{"formula": "S2SeSn4Te", "sg": "Pm", "case": "biaxial ε_∥ = -1.5%, (001) plane", "xc": "LDA", "strain energy [meV per atom]": 3.337, "mean in-plane normal stress in the tension-positive convention [GPa]": -1.348}
{"formula": "Ge3Si", "sg": "P3m1", "case": "-0.5% uniaxial strain parallel to [0001]", "xc": "GGA-PBEsol", "strain energy [meV per atom]": 0.324, "uniaxial normal stress (compression negative) [GPa]": -0.841}
{"formula": "AsIn4P3", "sg": "Cm", "case": "biaxial ε_∥ = -1%, (010) plane", "xc": "GFN1-xTB (tight binding)", "strain energy [meV per atom]": 1.709, "mean in-plane normal stress in the tension-positive convention [GPa]": -1.016}
{"formula": "rutile iridium dioxide", "case": "-2% uniaxial strain parallel to [001]", "xc": "PET-OMAD-S (machine-learned potential)", "strain energy [meV per atom]": 6.009, "uniaxial normal stress (compression negative) [GPa]": -9.160}
{"formula": "Sn2Si3C5", "sg": "Cm", "case": "+2.4% uniaxial strain along [010]", "xc": "MACE-MPA-0 (machine-learned potential)", "strain energy [meV per atom]": 5.925, "uniaxial normal stress (compression negative) [GPa]": 6.186}
{"formula": "F3La2Lu2N3", "sg": "Pm", "case": "biaxial ε_∥ = -2%, (001) plane", "xc": "MACE-MPA-0 (machine-learned potential)", "strain energy [meV per atom]": 5.769, "mean in-plane normal stress in the tension-positive convention [GPa]": -2.956}
{"formula": "Cu2CoMnO4", "sg": "I-4m2", "case": "-0.5% biaxial strain in the (001) plane", "xc": "MACE-MPA-0 (machine-learned potential)", "remark": "doubtful: it relaxed to a cell whose proportions differ from the given one's by over 8%", "strain energy [meV per atom]": 0.416, "mean in-plane normal stress in the tension-positive convention [GPa]": -1.282}
{"formula": "Ta2Nb3VN6", "sg": "P3m1", "case": "+1% uniaxial strain along [1-100]", "xc": "GGA-PBEsol", "strain energy [meV per atom]": 1.533, "uniaxial normal stress (compression negative) [GPa]": 5.065}
{"formula": "C4HfSi2Ti", "sg": "P3m1", "case": "biaxial ε_∥ = -1.5%, (0001) plane", "xc": "vdW-DF-cx", "strain energy [meV per atom]": 6.666, "mean in-plane normal stress in the tension-positive convention [GPa]": -5.816}
{"formula": "Ge4NiPd3", "sg": "Pm", "case": "biaxial ε_∥ = -1.2%, (001) plane", "xc": "MACE-MPA-0 (machine-learned potential)", "strain energy [meV per atom]": 2.135, "mean in-plane normal stress in the tension-positive convention [GPa]": -1.824}
{"formula": "tetragonal BTO", "sg": "P4mm", "case": "biaxial ε_∥ = -1%, (001) plane", "xc": "rigid-ion Morse (force field)", "remark": "doubtful", "strain energy [meV per atom]": 1.720, "mean in-plane normal stress in the tension-positive convention [GPa]": -2.165}
{"formula": "MgZnSiO4", "sg": "C2/m", "case": "-2% uniaxial strain along [010]", "xc": "r²SCAN", "strain energy [meV per atom]": 1.531, "uniaxial normal stress (compression negative) [GPa]": -2.387}
{"formula": "PbSnSTe", "sg": "C2/m", "case": "+1% uniaxial strain along [010]", "xc": "LDA", "strain energy [meV per atom]": 0.528, "uniaxial normal stress (compression negative) [GPa]": 0.617}
{"formula": "FeKSe2", "sg": "C2/c", "case": "(001) in-plane biaxial strain of +2%, no out-of-plane cell relaxation", "xc": "SevenNet-l3i5 (machine-learned potential)", "strain energy [meV per atom]": 2.266, "mean in-plane normal stress in the tension-positive convention [GPa]": 0.612}
{"formula": "Mn2Fe3", "sg": "Fmmm", "case": "-3.6% biaxial strain in the (001) plane", "xc": "MEAM (force field)", "strain energy [meV per atom]": 34.61, "mean in-plane normal stress in the tension-positive convention [GPa]": -13.84}
{"formula": "As3In5P2", "sg": "Imm2", "case": "(010) in-plane biaxial strain of +1.5%, no out-of-plane cell relaxation", "xc": "r²SCAN", "strain energy [meV per atom]": 5.409, "mean in-plane normal stress in the tension-positive convention [GPa]": 2.068}
{"formula": "O9Pb3TiZr2", "sg": "Amm2", "case": "(001) in-plane biaxial strain of -1.5%, no out-of-plane cell relaxation", "xc": "SevenNet-l3i5+D3(BJ) (machine-learned potential)", "strain energy [meV per atom]": 6.699, "mean in-plane normal stress in the tension-positive convention [GPa]": -5.242}
{"formula": "Al8CuIr2Pt", "sg": "C222", "case": "-1.2% uniaxial strain parallel to [001]", "xc": "MACE-MPA-0 (machine-learned potential)", "strain energy [meV per atom]": 1.287, "uniaxial normal stress (compression negative) [GPa]": -2.167}
{"formula": "AlAs3Ga2", "sg": "I-4m2", "case": "+3% [110] uniaxial strain, lateral dimensions fixed", "xc": "TPSS", "strain energy [meV per atom]": 6.431, "uniaxial normal stress (compression negative) [GPa]": 3.039}
{"formula": "wurtzite gallium(III) arsenide", "case": "biaxial ε_∥ = -2.4%, (0001) plane", "xc": "GGA-PBE", "strain energy [meV per atom]": 13.53, "mean in-plane normal stress in the tension-positive convention [GPa]": -3.982}
{"formula": "aragonite-type lead carbonate", "case": "(001) in-plane biaxial strain of +2%, no out-of-plane cell relaxation", "xc": "MACE-MPA-0 (machine-learned potential)", "strain energy [meV per atom]": 3.892, "mean in-plane normal stress in the tension-positive convention [GPa]": 1.930}
{"formula": "SnMoS4", "case": "sheet, -1% biaxial strain in its plane", "xc": "CHGNet 0.3.0 (machine-learned potential)", "strain energy [meV per atom]": 1.902, "average in-plane stress σ_2D (+ tensile, − compressive) [N/m]": -0.914}
{"formula": "CdMgS2", "sg": "P3m1", "case": "-3% [11-20] uniaxial strain, lateral dimensions fixed", "xc": "CHGNet 0.3.0 (machine-learned potential)", "strain energy [meV per atom]": 4.200, "uniaxial normal stress (compression negative) [GPa]": -1.892}
{"formula": "GeIn2Na2S6", "sg": "Cc", "case": "+0.8% uniaxial strain parallel to [001]", "xc": "GGA-PBEsol", "strain energy [meV per atom]": 0.122, "uniaxial normal stress (compression negative) [GPa]": 0.285}
{"formula": "Au3Co2In3", "sg": "P3m1", "case": "-1.5% uniaxial strain parallel to [0001]", "xc": "LDA", "remark": "doubtful", "strain energy [meV per atom]": 0.397}
{"formula": "N2NbTa", "sg": "P-6m2", "case": "(0001) in-plane biaxial strain of +2%, no out-of-plane cell relaxation", "xc": "PET-OMAD-S (machine-learned potential)", "strain energy [meV per atom]": 17.73, "mean in-plane normal stress in the tension-positive convention [GPa]": 13.00}
{"formula": "Pt3Si4Ti", "sg": "Pm", "case": "(001) in-plane biaxial strain of -2.25%, no out-of-plane cell relaxation", "xc": "r²SCAN", "remark": "doubtful", "strain energy [meV per atom]": 19.97}
{"formula": "LaLuO3 (lanthanum lutetium oxide)", "sg": "P3m1", "case": "biaxial ε_∥ = -0.8%, (0001) plane", "xc": "MACE-MPA-0 (machine-learned potential)", "strain energy [meV per atom]": 1.462, "mean in-plane normal stress in the tension-positive convention [GPa]": -2.025}
{"formula": "Al2GeO6Sn", "sg": "R3", "case": "biaxial ε_∥ = -1.2%, (0001) plane", "xc": "MACE-MPA-0 (machine-learned potential)", "strain energy [meV per atom]": 3.904, "mean in-plane normal stress in the tension-positive convention [GPa]": -4.974}
{"formula": "NaS2Yb", "sg": "R-3m", "case": "+2% uniaxial strain parallel to [0001]", "xc": "r²SCAN", "remark": "4f levels left out", "strain energy [meV per atom]": 1.827, "uniaxial normal stress (compression negative) [GPa]": 1.360}
{"formula": "S6Sn3Te2Zr", "sg": "Cm", "case": "biaxial ε_∥ = +3.6%, (001) plane", "xc": "GGA-PBE", "remark": "doubtful", "strain energy [meV per atom]": 7.984}
{"formula": "GaIn3SSe3", "sg": "P3m1", "case": "(0001) in-plane biaxial strain of +2.4%, no out-of-plane cell relaxation", "xc": "PET-OMat-S+D3(BJ) (machine-learned potential)", "strain energy [meV per atom]": 8.795, "mean in-plane normal stress in the tension-positive convention [GPa]": 2.018}